First-principles data

| formula | symmetry | theory | remark | result |
|---|---|---|---|---|
| Rh5Zr6Mg | Immm | r2SCAN | - | mean Bader basin volume (Mg) 5.8 Å³; mean Bader basin volume (Zr) 14.8 Å³; mean Bader basin volume (Rh) 25.0 Å³ |
| Pd4CaSi3 | P4/mmm | r2SCAN | - | mean Bader basin volume (Ca) 12.8 Å³; mean Bader basin volume (Pd) 18.9 Å³; mean Bader basin volume (Si) 14.6 Å³ |
| antimony telluroiodide | C2/m | r2SCAN+rVV10 shifted to the HSE06 gap | - | refractive index at 589 nm (at 14° from c) 3.68; refractive index at 589 nm (at 53° from a) 4.40; refractive index at 589 nm (along b) 5.23 |
| CaMgS2 | Cmcm | r2SCAN | elastically unstable | elastic constant (C44) 33.5 GPa; elastic constant (C55) 33.9 GPa; elastic constant (C66) -2.5 GPa |
| CrW | Imma | r2SCAN | - | states at the Fermi level per eV per atom of its element (W 5d) 0.21; states at the Fermi level per eV per atom of its element (Cr 3d) 0.30 |
| osmium disilicide | Cmce | r2SCAN | - | bulk over shear modulus 1.64; longitudinal sound speed 6.44 km/s; transverse sound speed 3.74 km/s; mean sound speed 4.15 km/s; Debye temperature 511 K; minimum lattice thermal conductivity 1.3 W/(m K) |
| AlMgON | Pca21 | r2SCAN | - | electron density of states mass 0.33 m_e; effective density of conduction states at 300 K 4.8e+18 per cm³; distance to the next conduction band 2.87 eV; hole mass 1.7 m_e; hole density of states mass 4.3 m_e; effective density of valence states at 300 K 2.3e+20 per cm³ |
| CaAu8Zn4 | I4/mmm | r2SCAN | - | plasma frequency 6.11 eV; rms Fermi velocity 9.77 ×10⁵ m/s; resistivity times mean free path 13.5 ×10⁻¹⁶ Ω m²; lowest plasma frequency 6.04 eV; highest plasma frequency 6.25 eV; resistivity times mean free path along best axis 12.9 ×10⁻¹⁶ Ω m² |
| VTiSi2As2 | P4mm | r2SCAN | - | quadrupole coupling size (V) 4.55 MHz; highest NQR line (V) 0.974 MHz; field gradient Vzz (Si) -3.38 ×10²¹ V/m²; field gradient's asymmetry (Si) 0.02 |
| cerium(III) vanadium(III) oxide | P21/c | r2SCAN+U | - | electron effective mass 11.00 m_e |
| CuRb2F4 | Cmce | r2SCAN+U | - | mean Bader basin volume (Rb) 25.0 Å³; mean Bader basin volume (Cu) 8.9 Å³; mean Bader basin volume (F) 14.7 Å³ |
| AuSCl5 | P21/c | r2SCAN+rVV10 | - | distance to the next valence band 0.00 eV |